According to r²SCAN+rVV10, the band of the Al-O stretch of OH bonded to two Al and Ru (2 modes per cell) at the reacting site after the step Ru(dmbd)(CO)3 → Ru(dmbd)(CO)2* + CO (dmbd = 2,3-dimethylbutadiene) on hydroxylated α-Al₂O₃(0001) surface with 15.3 bridging OH groups per nm² (in-plane cell area of 1.4 nm²) (remark: the product may have lower forms) has a mean internuclear distance r of the bonds taking part in the stretch of 1.878 angstrom, a bond-parallel Cartesian force constant k∥ between the two bonded atoms of 6.5 eV/Å² and a band composition (share of the assigned motion) of 32 %.
According to rev-vdW-DF2, the band of the Si-O stretch of O bonded to Ga and Si (one mode per cell) at the reacting site after the step O-H* + Si2Cl6 → O-Si(SiCl3)Cl2* + HCl (SiCl3 = trichlorosilyl) on InGaZnO₄ (amorphous, surface OH: 6.9 nm⁻²) (in-plane cell area of 1.2 nm²) (remark: one small patch, and a learned potential made the glass; the product may have lower forms) has a mean internuclear distance r of the bonds taking part in the stretch of 1.605 angstrom.
At the rev-vdW-DF2 level, the band of the O-H stretch of OH bonded to Si and Zr (one mode per cell) at the reacting site after the step Zr-O-H* + Hf(NMe2)4 → Zr-O-Hf(NMe2)3* + HNMe2 (earlier: ZrCl4 binds at O-H and loses Cl as HCl, then H2O replaces the grafted group's Cl with OH, releasing HCl (three times)) on SiO₂(101) (α-cristobalite, 4.9 single silanols/nm²) (in-plane cell area of 1.6 nm²) (remark: the product may have lower forms) shows a mean internuclear distance r of the bonds taking part in the stretch of 0.984 angstrom.
According to rev-vdW-DF2, the band of the N-C stretch of CH3 bonded to N (mixed with the C-C stretch of CH3 bonded to C; the lower in wavenumber of 2 such; 3 modes per cell) at the reacting site after the step Hf(NEtMe)4 → Hf(NEtMe)3* + NEtMe* on Si(100)-p(2×2) (clean, buckled dimers) (in-plane cell area of 1.2 nm²) (remark: the product may have lower forms) has a mean internuclear distance r of the bonds taking part in the stretch of 1.468 angstrom.
At the PBEsol level, the band of the symmetric Mo-O stretch of O bonded to C and two Mo (2 modes per cell) at the reacting site after the step Ru(dmbd)(CO)3 → Ru(dmbd)(CO)2* + CO* (dmbd = 2,3-dimethylbutadiene) on clean Mo(110) surface (in-plane cell area of 1.1 nm²) (remark: the product may have lower forms) shows a mean internuclear distance r of the bonds taking part in the stretch of 2.170 angstrom.
At the r²SCAN+rVV10 level, the band of the symmetric Ru-F stretch of F bonded to two Ru (one mode per cell) at the reacting site after the step WF6 → WF5* + F* on Ru(0001), with a quarter layer of O in hcp hollows (2×2) (1.0 nm² cell) (remark: the product may have lower forms) shows a mean internuclear distance r of the bonds taking part in the stretch of 2.152 angstrom and a bond-parallel Cartesian force constant k∥ between the two bonded atoms of 4.4 eV/Å².
According to PBEsol, the band of the Mo-O stretch of OH bonded to two La and Mo (one mode per cell) at the reacting site after the step O-H* + MoO2Cl2 → O-MoO2Cl* + HCl on La₂O₃(0001) (hexagonal, hydroxylated, 10.0 OH/nm²) (in-plane cell area of 1.2 nm²) (remark: one of several forms of this termination; the product may have lower forms) has a mean internuclear distance r of the bonds taking part in the stretch of 2.050 angstrom.
At the rev-vdW-DF2 level, the band of the C-C stretch of CH2 bonded to C and Ru (mixed with the C-C stretch of CH3 bonded to C; the lower in wavenumber of 2 such; one mode per cell) at the reacting site after the step Ru(dmbd)(CO)3 → Ru(dmbd)(CO)2* + CO (dmbd = 2,3-dimethylbutadiene) on β-Si3N4(0001) with 6.0 NH2 and 6.0 NH per nm² (1.5 nm² cell) (remark: the product may have lower forms) shows a mean internuclear distance r of the bonds taking part in the stretch of 1.449 angstrom.